Simulation summary

Crystal; System; Theory; Remark; Thermochemical threshold energy at 0 K [eV]
gas-phase dissociative ionization e⁻ + La(NHMe)3 → La(NHMe)2⁺ (rearranged) + NHMe + 2 e⁻; -; CCSD(T)//ωB97X-D3(BJ); not checked against measurements; 8.34
the gas-phase ion-pair formation e⁻ + HfCpBr2 → HfCpBr⁺ + Br⁻ + e⁻; -; CCSD(T)//ωB97X-D3(BJ); not checked against measurements; 7.82
gas-phase dissociative ionization e⁻ + V(OH)(OEt)3 → V(OEt)3 + OH⁺ + 2 e⁻; -; PBE0-D3(BJ)//ωB97X-D3(BJ); not checked against measurements; 16.82
gas-phase dissociative ionization e⁻ + NbF5(PMe3) → NbF4(PMe3)⁺ + F + 2 e⁻; -; r2SCAN-D4//ωB97X-D3(BJ); not checked against measurements; 11.95
gas-phase ion-pair formation e⁻ + Zr(tBu)(OMe)3 → Zr(tBu)(OMe)2⁺ + OCH3⁻ + e⁻; -; r2SCAN-D4//ωB97X-D3(BJ); not checked against measurements; 8.81
the gas-phase ion-pair formation e⁻ + Hf(OMe)4(OMe2) → Hf(OMe)4⁻ + Me2O⁺ + e⁻; -; PBE0-D3(BJ)//ωB97X-D3(BJ); not checked against measurements; 10.69
DEA of free Ni(CO)(PH3) molecules forming neutral CO plus Ni(PH3)⁻ as a weakly bound cluster of its pieces; -; PBE0-D3(BJ)//ωB97X-D3(BJ); "not checked against measurements; the double hybrid and the other functionals disagree"; 1.69
gas-phase dissociative ionization e⁻ + LaEt2(NH2) → LaEt2 + NH2⁺ + 2 e⁻; -; CCSD(T)//ωB97X-D3(BJ); not checked against measurements; 15.18
dissociative electron ionisation of isolated NbF5(NH3) (products: NbF5, NH3⁺, 2 e⁻); -; CCSD(T)//ωB97X-D3(BJ); not checked against measurements; 11.37
gas-phase dissociative ionization e⁻ + IrCp(CO)(thf) → Ir(CO)(thf)⁺ + Cp + 2 e⁻; thf: tetrahydrofuran; B2GP-PLYP-D3(BJ)//ωB97X-D3(BJ); not checked against measurements; 10.46
gas-phase ion-pair formation e⁻ + ScCl2(OSiMe3) → ScCl(OSiMe3)⁺ (rearranged) + Cl⁻ + e⁻; -; B2GP-PLYP-D3(BJ)//ωB97X-D3(BJ); not checked against measurements; 7.83
the gas-phase ion-pair formation e⁻ + Co(OAc)3 → Co(OAc)2⁺ + OAc⁻ + e⁻; -; ωB97M-V//ωB97X-D3(BJ); not checked against measurements; 7.84
gas-phase dissociative ionization e⁻ + PCl2(OSiMe3) → PCl(OSiMe3)⁺ + Cl + 2 e⁻; -; CCSD(T)//ωB97X-D3(BJ); not checked against measurements; 10.59
gas-phase dissociative ionization e⁻ + Pt(OH)(hfac) → Pt(OH)⁺ + hfac + 2 e⁻; hfac: hexafluoroacetylacetonato; PBE0-D3(BJ)//ωB97X-D3(BJ); not checked against measurements; 12.74
the gas-phase ion-pair formation e⁻ + MgCl(NiPr2) → MgCl⁻ + NiPr2⁺ (rearranged) + e⁻; -; r2SCAN-D4//ωB97X-D3(BJ); not checked against measurements; 6.18
e⁻ + SnH3(hmds) → SnH3 + hmds⁻ (gas-phase DEA); hmds: bis(trimethylsilyl)amido; ωB97M-V//ωB97X-D3(BJ); not checked against measurements; 0.81